Simulation summary

Crystal  Symmetry  Case  Functional  Net moment [μB/atom]
Li4Co3OF8  Cm  +1% biaxial strain in the (100) plane  DFT (PBEsol)  0.56
KLaRu2O6  I-42m  +1.5% biaxial strain in the (001) plane, other dimensions held  LAK  0.40
BaPbRu2O6 (barium lead ruthenium oxide)  I-42m  -  DFT (PBEsol)  0.36
CrO6RbSe2  P63mc  -  r2SCAN meta-GGA  0.30
GeNi2O4  Fd-3m  ferromagnetic configuration  PBE0  0.57
monoclinic Cr3Se4  C2/m  -  DFT (PBEsol)  1.42
Co3Cu2  C2/m  -0.8% biaxial strain in the (100) plane  AM05  0.94
YVAs2 (yttrium vanadium arsenide)  P4/mmm  -  rSCAN  0.00
RuTaO4 (ruthenium tantalum oxide)  Cmmm  -  r2SCAN meta-GGA  0.18
Mo4FeCoB4 (molybdenum iron cobalt boride)  P4/m  -2% biaxial strain parallel to (110)  DFT (PBE)  0.19
Mn-Co-Ni-Al compound MnCoNi4Al4  P4mm  +3% biaxial strain parallel to (001)  LAK  0.59
Se4Te4VW3  P3m1  -  rSCAN  0.08